First-principles data

[DFT (PBEsol)] NaPSe₂ [#12], neutral vacant Se site (5-fold site), 32-atom cell, chemical potentials of the pure elements (remark: doubtful: it includes the strain energy of another functional's geometry): defect formation enthalpy ΔH_f = 1.90 eV
[DFT (PBE)] ordered Mg₀.₂Zn₀.₈S [#82]: calculated minimum direct band gap = 2.458 eV
[DFT-LDA] ordered Ga₀.₅Al₀.₅N [#8], neutral Ga self-interstitial, 48-atom cell, chemical potentials of the pure elements (remark: doubtful: it includes the strain energy of another functional's geometry): defect formation enthalpy ΔH_f = 8.02 eV
[PW91] ZrPtSi [Pnma], (001) surface, 18.8 Å film (remark: doubtful: it includes the strain energy of another functional's geometry): specific surface energy = 2.24 J/m²
[PET-OMat-S (machine-learned potential)] In3As2Sb [P3m1], neutral Sb vacancy, 24-atom cell, from the pure elements: defect formation enthalpy ΔH_f = 1.72 eV
[DFT (PBE)] HfSi2N4 [R3m] (remark: doubtful: it includes the strain energy of another functional's geometry): ΔE_f = -1.08 eV atom⁻¹
[revPBE] Ge₂HfN₄ [#9], substitutional O impurity at the N site (site 4 of 4), substitution level 1/16: calculated E_LUMO − E_HOMO = 0.000 eV
[PBE+D3(BJ)] γ-InSe [#160]: hole effective mass m_h* harmonically averaged over directions = 0.104 m₀ [lab value: hole mass = 0.17 m_e (γ, along c, photoluminescence)]
[DFT (PBEsol)] InGaAlN3 [Cm], (010) surface, 14.7 Å film: specific surface energy = 1.72 J/m²
[PET-MAD-S 1.6 (machine-learned potential)] ordered K₀.₂₅Rb₀.₇₅Bi₂ [#115]: ΔE_f = -0.36 eV atom⁻¹
[SevenNet-l3i5+D3(BJ) (machine-learned potential)] ordered HfSe₀.₂₅S₁.₇₅ [#156]: G_VRH = 27.01 GPa, E_Hill = 66.63 GPa, frequency of the highest optical mode at Γ in the computed cell = 333.3 cm-1, energy of mixing ΔE_mix (reference states: HfS₂ and HfSe₂, both in space group P-3m1) = 2.625 meV atom⁻¹
[DFT (PBEsol)] ordered Sn₀.₂Si₀.₃Ge₀.₅ [#5], neutral vacant Sn site, calculated in a cell of 30 atoms: calculated E_LUMO − E_HOMO = 0.000 eV
[DFT (PBE)] Ga2Al2AsSb3 [Cm]: electron effective mass = 0.05 m₀
[r2SCAN meta-GGA] (110)-oriented beta-AgLi surface [#221], slab thickness = 8.9 Å: calculated band gap = 0.00 eV
[DFT (PBEsol)] (10-10)-oriented CNTi₂ surface [#166], slab thickness = 4.3 Å: average nearest-neighbor distance ⟨d_NN⟩ = 1.962 Å, extent of the slab's atomic coordinates along the surface normal = 3.901 Å, minimum interatomic distance = 1.845 Å
[DFT (PBEsol)] HfSe₆Zr₂ [#12], 2D form, 2-layer slab: calculated band gap = 0.24 eV
[MACE-MPA-0 (machine-learned potential)] CaO₆Ru₂Sr [#121]: cell volume per atom = 12.2 Å^3/atom
[PET-MAD-S 1.6 (machine-learned potential)] TiTaCN [R3m]: ΔE_f = -1.29 eV atom⁻¹
[r2SCAN meta-GGA] (110)-oriented tetragonal BCr surface [#141], slab thickness = 6.1 Å: electronic density of states near the Fermi level (within about 0.4 eV) = 0.651 states/eV per atom
[r2SCAN meta-GGA] GeO₅SrTi [#14], neutral vacant Sr site, calculated in a cell of 32 atoms: max. atomic spin moment m_s = 0.611 μB
[MACE-MPA-0 (machine-learned potential)] ordered Si₀.₅Ge₂.₅N₄ [#6], neutral Si antisite on the Ge site (site 5 of 5), 28-atom cell, chemical potentials of the pure elements: defect formation enthalpy ΔH_f = -2.28 eV
[DFT (PBE)] (110)-oriented Al₃CuIrNi surface [#99], slab thickness = 6.3 Å: specific surface energy = 1.47 J/m²
[HSE06@PBE] InGaSe2 [Cm]: calculated band gap = 1.38 eV
[rev-vdW-DF2] Se₆Sn₂Zr [#12], 2D form, 1-layer: average nearest-neighbor distance ⟨d_NN⟩ = 2.714 Å, thickness d from the bottommost to the topmost atom = 3.236 Å, unit cell dimension a = 3.820 Å, b = 19.98 Å